crystal	space group	method	remark	difference between the lowest direct and fundamental band gaps (E$_{dir}$ − E$_{g}$) in DD-r2SCANH [eV]
Ag$_{3}$CuI$_{4}$	P$\bar{4}$3m, #215	DD-r²SCANH with spin-orbit coupling	-	0.00
delafossite YCuO$_{2}$	R$\bar{3}$m, #166	DD-r²SCANH with spin-orbit coupling	-	0.09
InSnTaO$_{6}$	P321, #150	DD-r²SCANH with spin-orbit coupling	-	0.04
2H-copper aluminum dioxide	P6$_{3}$/mmc, #194	DD-r²SCANH with spin-orbit coupling	-	0.44
Na$_{3}$TaSeS$_{3}$	R3c, #161	DD-r²SCANH with spin-orbit coupling	-	0.00
TbGaF$_{4}$	Cm, #8	DD-r²SCANH	4f levels left out	0.22
ZnBeS$_{2}$	P$\bar{4}$m2, #115	DD-r²SCANH with spin-orbit coupling	-	0.12
MgIn2SnP4	I-42m	DD-r²SCANH with spin-orbit coupling	-	0.00
ZnBe$_{3}$Se$_{4}$	P6$_{3}$mc, #186	DD-r²SCANH with spin-orbit coupling	-	0.00
CsRbGa$_{2}$TaO$_{5}$(AsO$_{4}$)	P2$_{1}$, #4	DD-r²SCANH with spin-orbit coupling	-	0.06
MgZnSiO$_{4}$	Pnma, #62	DD-r²SCANH with spin-orbit coupling	-	0.00
Rb$_{2}$YReN$_{4}$	Pc, #7	DD-r²SCANH with spin-orbit coupling	-	0.04
Li$_{2}$MgTa$_{2}$Nb$_{2}$O$_{8}$	Pm, #6	DD-r²SCANH with spin-orbit coupling	-	0.00
SrCdO₂	#156	DD-r²SCANH with spin-orbit coupling	-	0.00
LiMg2AlO4	Cmmm	DD-r²SCANH	-	0.00
Rb$_{2}$Er(SeO$_{3}$)F$_{3}$	R3m, #160	DD-r²SCANH	4f levels left out	0.00